Calculated properties

| compound | case | theory | remark | result |
|---|---|---|---|---|
| Si-Br scission by OH⁻ (aq., SiH(SiH3)2-Br cluster for post-halogen-etch Si) | direct mechanism with no adduct intermediate, 3 additional explicit waters, etchant concentration 1 mol/L | ωB97M-V/SMD//B3LYP-D4 | this method missed its lab check; no saddle was found, so a constrained structure stands in for it | ΔG_TS vs. isolated reactants (Si–O formation + Si–Br scission + H transfer, T = 25 °C) 34.5 kJ mol⁻¹ |
| the aqueous oxidation of the Ge-H bond of GeH(GeH3)2-H (a cluster model of germanium) by H2O2 | 2 further explicit waters, etchant at 1 mol/L, one-step oxidation | ωB97M-V/C-PCM//B3LYP-D4 | this method missed its lab check; probably too high, as this functional overestimates saddles with a long O-O bond | Gibbs free energy of activation relative to the separated reactants at 25 °C (Ge–O and H–O forming, Ge–H and O–O breaking, 3 H transferred) 168.3 kJ mol⁻¹ |
| Ta-O hydrolysis step in acidic wet etching of Ta2O5 (modeled by the TaO(OH)2-OTaO(OH)2 cluster) with aqueous H3O⁺ | 1 further explicit water, etchant at 1 mol/L, hydrolysis | PBE0-D3(BJ)/SMD//B3LYP-D4 | this method missed its lab check; in ωB97M-V/SMD it lies below a neighboring minimum, so is no barrier from that side; includes the metal's uptake of water; the metal may hold too few waters; with so few waters the separated reactants lie too high, so the etchant seems too reactive; forms with a further bridge, which can be much lower, were left out | activation free energy ΔG‡ for breaking the Ta-O bond at 25 °C (referenced to infinitely separated reactants) 4.2 kJ mol⁻¹ |
| the aqueous cleavage of the Si-O bond of Si(CH3)2(OSi(CH3)3)-OSi(CH3)3 by acid hydrolysis with H3O⁺ | 3 further explicit waters, etchant at 1 mol/L, direct path with no adduct | ωB97M-V/C-PCM//B3LYP-D4 | this method missed its lab check; the vibrations don't confirm a saddle; probably too high, as the hydronium must stay beside the bond | Gibbs energy of the transition state relative to the separated reactants (Si-O forms, Si-O breaks and H transfer, 25 °C) 92.7 kJ/mol |
| Ge–Te bond cleavage in GeH2(OH)-TeGeH3 (a cluster model of GeTe) by H3PO4 in aqueous solution | direct mechanism with no adduct intermediate, 3 additional explicit waters, etchant concentration 1 mol/L | r2SCAN-D4/SMD//B3LYP-D4 | this method missed its lab check; the vibrations don't confirm a saddle | Gibbs free energy of the transition state (Ge–O formation, Ge–Te cleavage) relative to the separated reactants at 25 °C 68.9 kJ mol⁻¹ |